DFT results

formula, case, theory, remark, result
gas-phase reaction HfCpCl3 + SiF(OH)(OSiH3)2 → Hf(OSiF(OSiH3)2)CpCl2 + HCl, second reactant: a molecular model of a silanol beside a fluoride; surface modeled: silica, transition-state theory with Eckart tunneling on ωB97M-V//ωB97X-D3(BJ), "not checked against measurements; overstated, as the saddle lies below the reactants", base-10 logarithm of the high-pressure-limit probability of reaction per collision at 100 °C -7.7; base-10 logarithm of the high-pressure-limit probability of reaction per collision at 200 °C -7.8; base-10 logarithm of the high-pressure-limit probability of reaction per collision at 300 °C -7.9; base-10 logarithm of the high-pressure-limit probability of reaction per collision at 400 °C -7.9
the gas-phase addition RuO4 + SiH4 → RuO2(SiH3O)(OH), -, transition-state theory with Eckart tunneling on ωB97M-V//ωB97X-D3(BJ), not checked against measurements; may be far slower at low pressure, base-10 logarithm of the high-pressure-limit probability of reaction per collision at 100 °C -7.9; base-10 logarithm of the high-pressure-limit probability of reaction per collision at 200 °C -6.9; base-10 logarithm of the high-pressure-limit probability of reaction per collision at 300 °C -6.2; base-10 logarithm of the high-pressure-limit probability of reaction per collision at 400 °C -5.7
metathesis reaction RhCl3 + Al(C2H5)3 → Rh(C2H5)Cl2 + Al(C2H5)2Cl in the gas phase, -, transition-state theory with Eckart tunneling on ωB97M-V//ωB97X-D3(BJ), "not checked against measurements; in ωB97M-V at 300 °C it's limited by collisions, so only an upper bound; a ground state's spin is unsure; overstated, as the saddle lies below the reactants; the pair may be trapped as a complex", base-10 logarithm of the high-pressure-limit probability of reaction per collision at 100 °C 0.0; base-10 logarithm of the high-pressure-limit probability of reaction per collision at 200 °C 0.0; base-10 logarithm of the high-pressure-limit probability of reaction per collision at 300 °C 0.0; base-10 logarithm of the high-pressure-limit probability of reaction per collision at 400 °C 0.0
clean W(110), "reaction [C4H10O3Si]H* + MoCl5 → [C4H10O3Si]MoCl4* + HCl at a full inhibitor layer of butyltrihydroxysilane (bound by Si(nBu)(OH)3 → SiC4H11O3* + ½ H2; 5.4 per nm²), cell footprint 1.48 nm², gas pressure set to 10 Pa", transition-state theory on r2SCAN+rVV10, "not checked against measurements; each molecule is taken to wait as the bound ion; from a constrained structure, not a true saddle; with estimated vibrations", log10 of the fraction of impinging molecules that react at 400 °C -9.6
"amorphous Si3N4, surface groups: 4.3 NH2/nm² + 4.3 NH/nm²", "reaction [C5H7O2]* + Ru(chd)(CO)3 → [C5H7O2]Ru(chd)(CO)2* + CO (Ru(chd)(CO)3 = tricarbonyl(1,3-cyclohexadiene)ruthenium) at a full inhibitor layer of acetylacetone (enol) (bound by Hacac + NH2* → C5H7O2* + NH3; 3.4 per nm²), cell footprint 1.16 nm², gas pressure set to 10 Pa", transition-state theory on r2SCAN+rVV10, not checked against measurements; its edge-sharing tetrahedra may be unusually reactive; no saddle was found; one patch of a glass that a learned potential made; the products lie above the transition state; the slab has a lower form; with estimated vibrations, log10 of the fraction of impinging molecules that react at 250 °C -11.5
gas-phase reaction HCl + cyclo[OSiH2OSiH2] → HOSiH2OSiH2Cl, second reactant: a molecular model of a siloxane ring of two Si; surface modeled: silica, transition-state theory with Eckart tunneling on ωB97M-V//ωB97X-D3(BJ), "not checked against measurements; part of the path wasn't followed, so the barrier may be higher", base-10 logarithm of the high-pressure-limit probability of reaction per collision at 100 °C -8.8; base-10 logarithm of the high-pressure-limit probability of reaction per collision at 200 °C -7.7; base-10 logarithm of the high-pressure-limit probability of reaction per collision at 300 °C -6.9; base-10 logarithm of the high-pressure-limit probability of reaction per collision at 400 °C -6.4
clean TiN (100) facet, "reaction [C4H9S]* + Ru(dmbd)(CO)3 → [C4H9S]Ru(dmbd)(CO)2* + CO (Ru(dmbd)(CO)3 = tricarbonyl(2,3-dimethylbutadiene)ruthenium) at a full inhibitor layer of butanethiol (bound by BuSH → C4H9S* + ½ H2; 5.6 per nm²), less one molecule per cell,, cell footprint 1.78 nm², gas pressure set to 10 Pa", transition-state theory on optB88-vdW//r2SCAN+rVV10, "not checked against measurements; from a constrained structure, not a true saddle; the reference layer relaxed to a lower form; with estimated vibrations", log10 of the fraction of impinging molecules that react at 250 °C -28.3
amorphous SiO2 surface with an OH density of 4.1 nm⁻², "reaction [C4H9O3P]H* + MoCl5 → [C4H9O3P]MoCl4* + HCl at a full inhibitor layer of butylphosphonic acid (bound by BuPO3H2 + OH* → PC4H10O3* + H2O; 3.4 per nm²), less one molecule per cell,, cell footprint 1.45 nm², gas pressure set to 10 Pa", transition-state theory on HSE06-D3(BJ)//r2SCAN+rVV10, not checked against measurements; no saddle was found; one patch of a glass that a learned potential made; the products lie above the transition state; the slab has a lower form; with estimated vibrations, log10 of the fraction of impinging molecules that react at 400 °C -0.1
amorphous TiO2 surface with an OH density of 4.1 nm⁻², "reaction [C2H5O]* + Ru(EtCp)2 → EtCp* + [C2H5O]Ru(EtCp) (Ru(EtCp)2 = bis(ethylcyclopentadienyl)ruthenium) at a full inhibitor layer of ethanol (bound by EtOH + OH* → C2H5O* + H2O; 4.1 per nm²), cell footprint 1.46 nm², gas pressure set to 10 Pa", transition-state theory on r2SCAN+rVV10, not checked against measurements; no saddle was found; one patch of a glass that a learned potential made; the products lie above the transition state; with estimated vibrations, log10 of the fraction of impinging molecules that react at 250 °C -25.2
gas-phase reaction MoOCl4 + C6H5OH → Mo(OC6H5)(OH)Cl4, "second reactant: a molecular model of a phenolic hydroxyl; surface modeled: an oxidised carbon mask, or a resist", transition-state theory with Eckart tunneling on ωB97M-V//ωB97X-D3(BJ), not checked against measurements, base-10 logarithm of the high-pressure-limit probability of reaction per collision at 100 °C -21.4; base-10 logarithm of the high-pressure-limit probability of reaction per collision at 200 °C -18.3; base-10 logarithm of the high-pressure-limit probability of reaction per collision at 300 °C -16.2; base-10 logarithm of the high-pressure-limit probability of reaction per collision at 400 °C -14.8
metathesis reaction SiH2I2 + Al(CH3)3 → SiH2ICH3 + Al(CH3)2I in the gas phase, -, transition-state theory with Eckart tunneling on ωB97M-V//ωB97X-D3(BJ), not checked against measurements, base-10 logarithm of the high-pressure-limit probability of reaction per collision at 100 °C -16.3; base-10 logarithm of the high-pressure-limit probability of reaction per collision at 200 °C -14.1; base-10 logarithm of the high-pressure-limit probability of reaction per collision at 300 °C -12.6; base-10 logarithm of the high-pressure-limit probability of reaction per collision at 400 °C -11.5
metathesis reaction MoCl5 + Si2H6 → MoHCl4 + SiH3SiH2Cl in the gas phase, -, transition-state theory with Eckart tunneling on ωB97M-V//ωB97X-D3(BJ), not checked against measurements, base-10 logarithm of the high-pressure-limit probability of reaction per collision at 100 °C -12.1; base-10 logarithm of the high-pressure-limit probability of reaction per collision at 200 °C -10.7; base-10 logarithm of the high-pressure-limit probability of reaction per collision at 300 °C -9.8; base-10 logarithm of the high-pressure-limit probability of reaction per collision at 400 °C -9.1
metathesis reaction SiCl(CH3)3 + BH3 → SiHCl(CH3)2 + BH2CH3 in the gas phase, -, transition-state theory with Eckart tunneling on ωB97M-V//ωB97X-D3(BJ), not checked against measurements, base-10 logarithm of the high-pressure-limit probability of reaction per collision at 100 °C -12.3; base-10 logarithm of the high-pressure-limit probability of reaction per collision at 200 °C -10.8; base-10 logarithm of the high-pressure-limit probability of reaction per collision at 300 °C -9.7; base-10 logarithm of the high-pressure-limit probability of reaction per collision at 400 °C -9.0
hydroxylated m-ZrO2(-111) slab carrying 4.5 bridging OH per nm², "reaction O-H* + MoCl5 → O-MoCl4* + HCl at a full inhibitor layer of acetylacetone (enol) (bound by Hacac + OH* → C5H7O2* + H2O; 3.0 per nm²), cell footprint 1.33 nm², gas pressure set to 10 Pa", transition-state theory on HSE06-D3(BJ)//r2SCAN+rVV10, not checked against measurements; an unconfirmed saddle; with estimated vibrations, log10 of the fraction of impinging molecules that react at 400 °C -12.9
gas-phase reaction MoO2Br2 + Si(NH2)(OSiH3)3 → MoO2(NHSi(OSiH3)3)Br + HBr, second reactant: a molecular model of an amino group on oxide; surface modeled: silicon oxynitride, transition-state theory with Eckart tunneling on ωB97M-V//ωB97X-D3(BJ), "not checked against measurements; another of the model's groups binds in the highest saddle, which may lie too low", base-10 logarithm of the high-pressure-limit probability of reaction per collision at 100 °C -13.7; base-10 logarithm of the high-pressure-limit probability of reaction per collision at 200 °C -12.6; base-10 logarithm of the high-pressure-limit probability of reaction per collision at 300 °C -11.8; base-10 logarithm of the high-pressure-limit probability of reaction per collision at 400 °C -11.2
bare Mo(110), "reaction Mo(PhEt)2 → C16H19Mo* + H* (by C-H scission; Mo(PhEt)2 = bis(ethylbenzene)molybdenum) at a full inhibitor layer of (dimethylamino)trimethylsilane (bound by SiMe3(NMe2) → SiC5H14N* + ½ H2; 2.0 per nm²), 1.54 nm² cell, gas at 10 Pa", transition-state theory on optB88-vdW//r2SCAN+rVV10, not checked against measurements; a structure isn't fully relaxed; an unconfirmed saddle; with estimated vibrations, log10 of the fraction of impinging molecules that react at 250 °C -9.2
gas-phase ligand exchange Ti(N(CH3)2)4 + BH3 → TiH(N(CH3)2)3 + BH2N(CH3)2, -, transition-state theory with Eckart tunneling on ωB97M-V//ωB97X-D3(BJ), "not checked against measurements; in ωB97M-V at 300 °C it's limited by collisions, so only an upper bound; overstated, as the saddle lies below the reactants", base-10 logarithm of the high-pressure-limit probability of reaction per collision at 100 °C 0.0; base-10 logarithm of the high-pressure-limit probability of reaction per collision at 200 °C 0.0; base-10 logarithm of the high-pressure-limit probability of reaction per collision at 300 °C 0.0; base-10 logarithm of the high-pressure-limit probability of reaction per collision at 400 °C 0.0
protolytic elimination of H2 from SiHCl3 + HI to form SiCl3I in the gas phase, -, transition-state theory with Eckart tunneling on ωB97M-V//ωB97X-D3(BJ), this method missed its lab check on rates, base-10 logarithm of the high-pressure-limit probability of reaction per collision at 100 °C -30.2; base-10 logarithm of the high-pressure-limit probability of reaction per collision at 200 °C -24.6; base-10 logarithm of the high-pressure-limit probability of reaction per collision at 300 °C -21.0; base-10 logarithm of the high-pressure-limit probability of reaction per collision at 400 °C -18.4
homogeneous gas reaction HfCl4 + H → HfCl3 + HCl (abstraction by H), -, transition-state theory with Eckart tunneling on ωB97M-V//ωB97X-D3(BJ), not checked against measurements; strong spin-orbit coupling is left out, base-10 logarithm of the high-pressure-limit probability of reaction per collision at 100 °C -11.1; base-10 logarithm of the high-pressure-limit probability of reaction per collision at 200 °C -9.0; base-10 logarithm of the high-pressure-limit probability of reaction per collision at 300 °C -7.6; base-10 logarithm of the high-pressure-limit probability of reaction per collision at 400 °C -6.7
formation of Nb((CH3)3CNH)(N(CH3)2)3(OH) from Nb((CH3)3CN)(N(CH3)2)3 and H2O in the gas phase, -, transition-state theory with Eckart tunneling on ωB97M-V//ωB97X-D3(BJ), not checked against measurements; may be far slower at low pressure, base-10 logarithm of the high-pressure-limit probability of reaction per collision at 100 °C -8.2; base-10 logarithm of the high-pressure-limit probability of reaction per collision at 200 °C -7.5; base-10 logarithm of the high-pressure-limit probability of reaction per collision at 300 °C -6.9; base-10 logarithm of the high-pressure-limit probability of reaction per collision at 400 °C -6.5
the gas-phase silylation Ir(acac)(cod) + SiH4 → Ir(SiH3)(cod) + Hacac, "Hacac: acetylacetone (enol), acac: acetylacetonate, cod: 1,5-cyclooctadiene", transition-state theory with Eckart tunneling on ωB97M-V//ωB97X-D3(BJ), "not checked against measurements; in ωB97M-V at 300 °C it's limited by the products' separation, so only an upper bound", base-10 logarithm of the high-pressure-limit probability of reaction per collision at 100 °C -20.0; base-10 logarithm of the high-pressure-limit probability of reaction per collision at 200 °C -15.0; base-10 logarithm of the high-pressure-limit probability of reaction per collision at 300 °C -11.9; base-10 logarithm of the high-pressure-limit probability of reaction per collision at 400 °C -10.3
"AlN(0001) fully covered by NH2 and NH3 in a 3:1 ratio, one per top Al site", "reaction Ru(cymene)(chd) → Ru(cymene)* + chd (Ru(cymene)(chd) = (1,3-cyclohexadiene)(p-cymene)ruthenium), cell footprint 1.00 nm², gas pressure set to 10 Pa", transition-state theory on optB88-vdW//r2SCAN+rVV10, "r2SCAN+rVV10 missed its lab check on sticking probabilities; a lower path may exist; an upper limit; from a constrained structure, not a true saddle; the polar slab has an unscreened field; with estimated vibrations", log10 of the fraction of impinging molecules that react at 250 °C -22.2
gas-phase reaction Si(CH3)2(N(CH3)2)2 + HOSiH2OSiH2OH → Si(CH3)2(N(CH3)2)(OSiH2OSiH2OH) + HN(CH3)2, path: proton relay through the neighboring OH; second reactant: a molecular model of a pair of neighbouring silanols; surface modeled: silica, transition-state theory with Eckart tunneling on ωB97M-V//ωB97X-D3(BJ), not checked against measurements; the direct proton transfer may be lower; a far lower saddle may exist, base-10 logarithm of the high-pressure-limit probability of reaction per collision at 100 °C -19.7; base-10 logarithm of the high-pressure-limit probability of reaction per collision at 200 °C -17.6; base-10 logarithm of the high-pressure-limit probability of reaction per collision at 300 °C -16.2; base-10 logarithm of the high-pressure-limit probability of reaction per collision at 400 °C -15.2
the gas-phase addition MoO2Cl2 + SiH4 → MoO(SiH3)(OH)Cl2, -, transition-state theory with Eckart tunneling on ωB97M-V//ωB97X-D3(BJ), not checked against measurements; may be far slower at low pressure, base-10 logarithm of the high-pressure-limit probability of reaction per collision at 100 °C -28.2; base-10 logarithm of the high-pressure-limit probability of reaction per collision at 200 °C -23.2; base-10 logarithm of the high-pressure-limit probability of reaction per collision at 300 °C -19.9; base-10 logarithm of the high-pressure-limit probability of reaction per collision at 400 °C -17.5